First-principles data

Au4In (space group C2/m), neutral In vacancy, 30-atom cell
functional: PBEsol
density of states within about 0.4 eV of the Fermi energy: 0.329 states/eV per atom

BiRhBa2N (space group P4/mmm, #123), O on the N site, 1 out of 6
functional: SOGGA
density of states within about 0.4 eV of the Fermi energy: 0.457 states/eV per atom

AlIn5As3Sb3 (space group Amm2, #38)
functional: r2SCAN
density of states within about 0.4 eV of the Fermi energy: 0.385 states/eV per atom

YSi3 (space group I4/mmm, #139), Ca on the Y site (17-fold site), 1 out of 8
functional: PBEsol
density of states within about 0.4 eV of the Fermi energy: 0.356 states/eV per atom

Ga4N2PSb (space group Pmm2, #25)
functional: HSE06
density of states within about 0.4 eV of the Fermi energy: 0.110 states/eV per atom

Cu3AuAg2In4Sn2 (space group Fmm2)
functional: r²SCAN+SOC
density of states within about 0.4 eV of the Fermi energy: 0.334 states/eV per atom

GeSiCSn (space group Pmc21, #26), Ga on the Si site, 1 out of 8
functional: optB88-vdW
density of states within about 0.4 eV of the Fermi energy: 0.087 states/eV per atom

Mo12PtGe3 (space group Pmmm), Sn substituting for Ge (site 2 of 2), 1 in 6
functional: HSE06
density of states within about 0.4 eV of the Fermi energy: 0.408 states/eV per atom

Hf2Al2Ti2C5 (space group R-3m, #166)
functional: HSE06
remark: doubtful: the average over energy may be far from the value at the Fermi level itself, and can even change the other way
density of states within about 0.4 eV of the Fermi energy: 0.203 states/eV per atom

SnVHf10Sb4 (space group C2, #5)
functional: r2SCAN
density of states within about 0.4 eV of the Fermi energy: 0.724 states/eV per atom

IrLa4Se2S (space group P2/m, #10)
functional: r²SCAN+D3(BJ)-ATM
density of states within about 0.4 eV of the Fermi energy: 0.648 states/eV per atom

Ta3Mo2 (space group R-3m), V substituting for Ta (next to 7 Mo and 7 Ta), 1 in 21
functional: HSE12
density of states within about 0.4 eV of the Fermi energy: 0.594 states/eV per atom